Computed values

compound, system, method, remark, result
elementary step Si2H6(ad) → SiH3SiH2(ad) + H(ad) on acac-modified Ir(211) (ligand density 1.6 nm⁻²), "1.82 nm² cell, acac: acetylacetonate", harmonic transition-state theory on RPBE//rev-vdW-DF2, "it may split as it lands; the layer has a lower arrangement that the search missed; the search may have missed a lower arrangement of the layer; the saddle is mainly another motion than the bond's breaking; may be too fast, as any rise to the separated fragments isn't counted; a reactant or product has no intact minimum; the reactant is unbound in this method, so this means little", log10 of the forward rate constant in s⁻¹ (200 °C) 10.5; log10 of the forward rate constant in s⁻¹ (300 °C) 10.8; log10 of the forward rate constant in s⁻¹ (400 °C) 11.0
reaction Rh(CH2CHCHCH2)(Cp)* + H* → Rh(CH2CHCHCH2)* + CpH* on Rh(100), -, harmonic transition-state theory on optB88-vdW//rev-vdW-DF2, "the same calculation in rev-vdW-DF2 missed its lab check on barriers; an adsorbate's ring lies on the surface, and has nearly left its metal; the saddle is only one stage's, and another may be higher; DFT didn't follow the whole path", "log10 of the forward rate constant in s⁻¹ (200 °C, per site at unit coverages) 2.7; log10 of the forward rate constant in s⁻¹ (300 °C, per site at unit coverages) 4.5; log10 of the forward rate constant in s⁻¹ (400 °C, per site at unit coverages) 5.7"